Calculated properties

Compound; Space group; Functional; Longitudinal sound speed [km/s]; Speed of sound (shear) [km/s]; Debye temperature [K]; measured
tetragonal thallium monoselenide; -; rVV10; 2.36; 1.24; 132; Debye temperature 180 K (tetragonal)
NiO; Fm-3m; PBE+U; 6.90; 3.83; 596; longitudinal speed of sound 6.6 km/s (293 K), transverse speed of sound 3.65 km/s (298 K), Debye temperature 595 K (NaCl structure, calorimetric)
B33 ZrNi; Cmcm; revTPSS; 5.19; 2.29; 296; Debye temperature 270 K (CrB type)
theta-Al13Fe4; -; LDA; 7.79; 4.53; 624; -
hcp cadmium metal; -; r2SCAN; 3.08; 1.65; 187; longitudinal speed of sound 2780 m/s (293 K), transverse speed of sound 1500 m/s, or 1.5 km/s (from measured elastic properties), Debye temperature 165 K (calorimetric, high-temperature value, T > theta/5)
CoGe3La; I4mm, no. 107; BLYP; 4.38; 2.46; 299; -
gallium(III) arsenide; -; BEEF-vdW; 4.67; 2.81; 318; longitudinal speed of sound 5.24 km/s, transverse speed of sound 3.35 km/s (300 K), Debye temperature 344 K (cubic)
rocksalt europium(II) oxide; -; revPBE; 4.46; 2.65; 341; Debye temperature 350 K